| Formula | Symmetry | Case | Theory | Remark | ²⁹Si a_iso [MHz] | A_dip(²⁹Si) (A∥ = A_iso + 2A_dip) [MHz] |
|---|---|---|---|---|---|---|
| low quartz (silica) | - | vacancy–Hf defect pair (V_O–Hf_Si), charge -1, spin 1/2, about C1 symmetry, nucleus: Si with 3 O at 1.68 Å and 1 Hf at 2.62 Å, 2.62 Å from the atom with the most spin | DD-PBE0 on HSE06 geometries | a lower, rearranged state exists; the isotropic part lacks core polarization | 84.7 | -9.26 |
| diamond cubic silicon | Fd-3m | Si–Sn defect pair (Si_i–Sn_Si), charge +1, spin 1/2, about Cs symmetry, nucleus: Si with 4 Si at 2.35 to 2.44 Å and 1 Sn at 2.68 Å, 2.43 Å from the atom with the most spin, mean of 2 alike | DFT-HSE06 | this charge is never the stable one; the isotropic part lacks core polarization | -38.2 | -3.31 |
| beta-silicon nitride | - | Ti in an interstitial position (Ti_i), charge +2, spin 1, about S6 symmetry, nucleus: Si with 4 N at 1.70 to 1.77 Å, 2.84 Å from the atom with the most spin, mean of 6 alike | r2SCAN on HSE06 geometries | the isotropic part lacks core polarization | -1.27 | -0.64 |
| 4H-silicon carbide | - | O–Al defect pair (O_i–Al_Si), 4H polytype, charge 0, spin 1/2, on the quasi-cubic site of Si, about Cs symmetry, nucleus: Si with 4 C at 1.82 to 1.88 Å, 1.82 Å from the atom with the most spin, mean of 2 alike | DD-PBE0 on HSE06 geometries | the isotropic part lacks core polarization | 28.6 | 0.77 |